{"formula": "hexagonal YAl3C3", "sg": "P6_3/mmc, no. 194", "xc": "the learned potential PET-MAD", "E(lowest other structure found) − E(crystal) from an ML potential at its own optimized geometries [meV/atom]": 235}